{"compound": "the gas-phase insertion MoOCl3 + SiCl2 → MoO(SiCl3)Cl2", "method": "transition-state theory with Eckart tunneling on ωB97M-V//ωB97X-D3(BJ)", "remark": "this method missed its lab check on rates; in ωB97M-V at 300 °C it's limited by collisions, so only an upper bound; overstated, as the saddle lies below the reactants; may be far slower at low pressure", "log10 of the high-pressure-limit rate constant (cm³ molecule⁻¹ s⁻¹) at 100 °C": -9.6, "log10 of the high-pressure-limit rate constant (cm³ molecule⁻¹ s⁻¹) at 200 °C": -9.5, "log10 of the high-pressure-limit rate constant (cm³ molecule⁻¹ s⁻¹) at 300 °C": -9.5, "log10 of the high-pressure-limit rate constant (cm³ molecule⁻¹ s⁻¹) at 400 °C": -9.4}
{"compound": "gas-phase oxidative addition of CH3OH to Ir(acac)(CO) to give IrH(CH3O)(acac)(CO)", "system": "acac: acetylacetonate", "method": "transition-state theory with Eckart tunneling on ωB97M-V//ωB97X-D3(BJ)", "remark": "this method missed its lab check on rates; overstated, as the saddle lies below the reactants; may be far slower at low pressure", "log10 of the high-pressure-limit rate constant (cm³ molecule⁻¹ s⁻¹) at 100 °C": -9.5, "log10 of the high-pressure-limit rate constant (cm³ molecule⁻¹ s⁻¹) at 200 °C": -10.1, "log10 of the high-pressure-limit rate constant (cm³ molecule⁻¹ s⁻¹) at 300 °C": -10.8, "log10 of the high-pressure-limit rate constant (cm³ molecule⁻¹ s⁻¹) at 400 °C": -11.3}
{"compound": "bimolecular oxidative-addition reaction between Co(CO)2(NO)(g) and H2O(g) producing CoH(OH)(CO)2(NO)(g)", "method": "transition-state theory with Eckart tunneling on r²SCAN-D4//ωB97X-D3(BJ)", "remark": "the same calculation in ωB97M-V missed its lab check on rates; spin-contaminated; may be far slower at low pressure", "log10 of the high-pressure-limit rate constant (cm³ molecule⁻¹ s⁻¹) at 100 °C": -27.6, "log10 of the high-pressure-limit rate constant (cm³ molecule⁻¹ s⁻¹) at 200 °C": -24.6, "log10 of the high-pressure-limit rate constant (cm³ molecule⁻¹ s⁻¹) at 300 °C": -22.6, "log10 of the high-pressure-limit rate constant (cm³ molecule⁻¹ s⁻¹) at 400 °C": -21.1}
{"compound": "gas-phase reaction Si(CH3)3(NHSi(CH3)3) + Si(OH)(OSiH3)3 → Si(OH)(CH3)3 + Si(CH3)3(NHSi(OSiH3)3)", "system": "second reactant: a molecular model of a lone silanol; surface modeled: silica", "method": "transition-state theory with Eckart tunneling on PBE0-D3(BJ)//ωB97X-D3(BJ)", "remark": "not checked against measurements", "log10 of the high-pressure-limit rate constant (cm³ molecule⁻¹ s⁻¹) at 100 °C": -32.5, "log10 of the high-pressure-limit rate constant (cm³ molecule⁻¹ s⁻¹) at 200 °C": -29.8, "log10 of the high-pressure-limit rate constant (cm³ molecule⁻¹ s⁻¹) at 300 °C": -28.0, "log10 of the high-pressure-limit rate constant (cm³ molecule⁻¹ s⁻¹) at 400 °C": -26.6}
{"compound": "homogeneous gas reaction in which Rh(CH2CHCH2)(CO)2 and AlCl3 swap ligands to yield RhCl(CO)2 and Al(CH2CHCH2)Cl2", "method": "transition-state theory with Eckart tunneling on r²SCAN-D4//ωB97X-D3(BJ)", "remark": "not checked against measurements; in ωB97M-V at 300 °C it's limited by the products' separation, so only an upper bound; overstated, as the saddle lies below the reactants", "log10 of the high-pressure-limit rate constant (cm³ molecule⁻¹ s⁻¹) at 100 °C": -30.7, "log10 of the high-pressure-limit rate constant (cm³ molecule⁻¹ s⁻¹) at 200 °C": -25.9, "log10 of the high-pressure-limit rate constant (cm³ molecule⁻¹ s⁻¹) at 300 °C": -22.7, "log10 of the high-pressure-limit rate constant (cm³ molecule⁻¹ s⁻¹) at 400 °C": -20.4}
{"compound": "homogeneous gas reaction in which PtCl2(CO)2 and Zn(C2H5)2 swap ligands to yield Pt(C2H5)Cl(CO)2 and Zn(C2H5)Cl", "method": "transition-state theory with Eckart tunneling on PBE0-D3(BJ)//ωB97X-D3(BJ)", "remark": "not checked against measurements", "log10 of the high-pressure-limit rate constant (cm³ molecule⁻¹ s⁻¹) at 100 °C": -18.8, "log10 of the high-pressure-limit rate constant (cm³ molecule⁻¹ s⁻¹) at 200 °C": -18.2, "log10 of the high-pressure-limit rate constant (cm³ molecule⁻¹ s⁻¹) at 300 °C": -17.8, "log10 of the high-pressure-limit rate constant (cm³ molecule⁻¹ s⁻¹) at 400 °C": -17.5}
{"compound": "gas-phase silylation Cu(iPr-amd) + Si2H6 → Cu(SiH3) + SiH3N(C(CH3)(NCH(CH3)2))(CH(CH3)2)", "system": "iPr-amd: N,N'-diisopropylacetamidinate", "method": "transition-state theory with Eckart tunneling on r²SCAN-D4//ωB97X-D3(BJ)", "remark": "not checked against measurements; overstated, as the saddle lies below the reactants", "log10 of the high-pressure-limit rate constant (cm³ molecule⁻¹ s⁻¹) at 100 °C": -9.5, "log10 of the high-pressure-limit rate constant (cm³ molecule⁻¹ s⁻¹) at 200 °C": -9.4, "log10 of the high-pressure-limit rate constant (cm³ molecule⁻¹ s⁻¹) at 300 °C": -9.5, "log10 of the high-pressure-limit rate constant (cm³ molecule⁻¹ s⁻¹) at 400 °C": -10.0}
{"compound": "the gas-phase ligand exchange TiBr4 + SiH(CH3)3 → TiHBr3 + SiBr(CH3)3", "method": "transition-state theory with Eckart tunneling on r²SCAN-D4//ωB97X-D3(BJ)", "remark": "not checked against measurements", "log10 of the high-pressure-limit rate constant (cm³ molecule⁻¹ s⁻¹) at 100 °C": -28.2, "log10 of the high-pressure-limit rate constant (cm³ molecule⁻¹ s⁻¹) at 200 °C": -25.4, "log10 of the high-pressure-limit rate constant (cm³ molecule⁻¹ s⁻¹) at 300 °C": -23.5, "log10 of the high-pressure-limit rate constant (cm³ molecule⁻¹ s⁻¹) at 400 °C": -22.1}
{"compound": "the gas-phase reaction HfCpCl3 + cyclo[OSiH2OSiH2OSiH2OSiH2] → Hf(OSiH2OSiH2OSiH2OSiH2Cl)CpCl2", "system": "second reactant: a molecular model of a siloxane ring of four Si; surface modeled: silica", "method": "transition-state theory with Eckart tunneling on PBE0-D3(BJ)//ωB97X-D3(BJ)", "remark": "not checked against measurements; part of the path wasn't followed, so the barrier may be higher", "log10 of the high-pressure-limit rate constant (cm³ molecule⁻¹ s⁻¹) at 100 °C": -25.7, "log10 of the high-pressure-limit rate constant (cm³ molecule⁻¹ s⁻¹) at 200 °C": -23.9, "log10 of the high-pressure-limit rate constant (cm³ molecule⁻¹ s⁻¹) at 300 °C": -22.7, "log10 of the high-pressure-limit rate constant (cm³ molecule⁻¹ s⁻¹) at 400 °C": -21.8}
{"compound": "the gas-phase reaction HCl + Si(OSiH3)3 → H + SiCl(OSiH3)3", "system": "second reactant: a molecular model of an E′ centre, which is a threefold Si with an unpaired electron; surface modeled: silica", "method": "transition-state theory with Eckart tunneling on ωB97M-V//ωB97X-D3(BJ)", "remark": "not checked against measurements", "log10 of the high-pressure-limit rate constant (cm³ molecule⁻¹ s⁻¹) at 100 °C": -18.8, "log10 of the high-pressure-limit rate constant (cm³ molecule⁻¹ s⁻¹) at 200 °C": -17.6, "log10 of the high-pressure-limit rate constant (cm³ molecule⁻¹ s⁻¹) at 300 °C": -16.7, "log10 of the high-pressure-limit rate constant (cm³ molecule⁻¹ s⁻¹) at 400 °C": -16.1}
{"compound": "gas-phase protolysis WOCl4 + (CH3)2NNH2 → WO(CH3N(CH3)NH)Cl3 + HCl", "method": "transition-state theory with Eckart tunneling on ωB97M-V//ωB97X-D3(BJ)", "remark": "this method missed its lab check on rates; overstated, as the saddle lies below the reactants", "log10 of the high-pressure-limit rate constant (cm³ molecule⁻¹ s⁻¹) at 100 °C": -11.6, "log10 of the high-pressure-limit rate constant (cm³ molecule⁻¹ s⁻¹) at 200 °C": -12.5, "log10 of the high-pressure-limit rate constant (cm³ molecule⁻¹ s⁻¹) at 300 °C": -13.0, "log10 of the high-pressure-limit rate constant (cm³ molecule⁻¹ s⁻¹) at 400 °C": -13.3}
{"compound": "the gas-phase reaction HfCpCl3 + SiH3NHSiH3 → Hf(N(SiH3)2)Cl3 + CpH", "system": "second reactant: a molecular model of an imide bridge; surface modeled: silicon nitride", "method": "transition-state theory with Eckart tunneling on PW6B95-D3(BJ)//ωB97X-D3(BJ)", "remark": "not checked against measurements; another of the model's groups binds in the highest saddle, which may lie too low", "log10 of the high-pressure-limit rate constant (cm³ molecule⁻¹ s⁻¹) at 100 °C": -32.9, "log10 of the high-pressure-limit rate constant (cm³ molecule⁻¹ s⁻¹) at 200 °C": -29.5, "log10 of the high-pressure-limit rate constant (cm³ molecule⁻¹ s⁻¹) at 300 °C": -27.2, "log10 of the high-pressure-limit rate constant (cm³ molecule⁻¹ s⁻¹) at 400 °C": -25.6}
{"compound": "gas-phase reaction SiCl3(CH2CH2CH3) + Si(NH2)4 → Si(NH2)3(NHSiCl2(CH2CH2CH3)) + HCl", "system": "second reactant: a molecular model of an amino group; surface modeled: silicon nitride", "method": "transition-state theory with Eckart tunneling on r²SCAN-D4//ωB97X-D3(BJ)", "remark": "not checked against measurements", "log10 of the high-pressure-limit rate constant (cm³ molecule⁻¹ s⁻¹) at 100 °C": -19.5, "log10 of the high-pressure-limit rate constant (cm³ molecule⁻¹ s⁻¹) at 200 °C": -18.8, "log10 of the high-pressure-limit rate constant (cm³ molecule⁻¹ s⁻¹) at 300 °C": -18.3, "log10 of the high-pressure-limit rate constant (cm³ molecule⁻¹ s⁻¹) at 400 °C": -17.9}
{"compound": "the gas-phase reaction HfI4 + Si(NH2)4 → Hf(NHSi(NH2)3)I3 + HI", "system": "second reactant: a molecular model of an amino group; surface modeled: silicon nitride", "method": "transition-state theory with Eckart tunneling on PBE0-D3(BJ)//ωB97X-D3(BJ)", "remark": "not checked against measurements; the pair has a much lower bound form, so the molecule may stay on the site instead; another of the model's groups binds in the highest saddle, which may lie too low; overstated, as the saddle lies below the reactants; the pair may be trapped as a complex", "log10 of the high-pressure-limit rate constant (cm³ molecule⁻¹ s⁻¹) at 100 °C": -12.7, "log10 of the high-pressure-limit rate constant (cm³ molecule⁻¹ s⁻¹) at 200 °C": -13.2, "log10 of the high-pressure-limit rate constant (cm³ molecule⁻¹ s⁻¹) at 300 °C": -13.5, "log10 of the high-pressure-limit rate constant (cm³ molecule⁻¹ s⁻¹) at 400 °C": -13.6}
{"compound": "protonolysis reaction MoO2Br2(g) + CH3OH(g) → MoO2(CH3O)Br(g) + HBr(g)", "method": "transition-state theory with Eckart tunneling on CCSD(T)//ωB97X-D3(BJ)", "remark": "the same calculation in ωB97M-V missed its lab check on rates; its basis overbinds saddles with such heavy atoms, so the barrier is probably too low", "log10 of the high-pressure-limit rate constant (cm³ molecule⁻¹ s⁻¹) at 100 °C": -19.0, "log10 of the high-pressure-limit rate constant (cm³ molecule⁻¹ s⁻¹) at 200 °C": -18.0, "log10 of the high-pressure-limit rate constant (cm³ molecule⁻¹ s⁻¹) at 300 °C": -17.3, "log10 of the high-pressure-limit rate constant (cm³ molecule⁻¹ s⁻¹) at 400 °C": -16.8}
{"compound": "gas-phase reaction Hf(N(CH3)2)3Cp + cyclo[OSiH2OSiH2] → Hf(OSiH2OSiH2N(CH3)2)(N(CH3)2)2Cp", "system": "second reactant: a molecular model of a siloxane ring of two Si; surface modeled: silica", "method": "transition-state theory with Eckart tunneling on ωB97M-V//ωB97X-D3(BJ)", "remark": "not checked against measurements; in ωB97M-V at 300 °C it's limited by collisions, so only an upper bound; overstated, as the saddle lies below the reactants", "log10 of the high-pressure-limit rate constant (cm³ molecule⁻¹ s⁻¹) at 100 °C": -9.6, "log10 of the high-pressure-limit rate constant (cm³ molecule⁻¹ s⁻¹) at 200 °C": -9.5, "log10 of the high-pressure-limit rate constant (cm³ molecule⁻¹ s⁻¹) at 300 °C": -9.5, "log10 of the high-pressure-limit rate constant (cm³ molecule⁻¹ s⁻¹) at 400 °C": -9.5}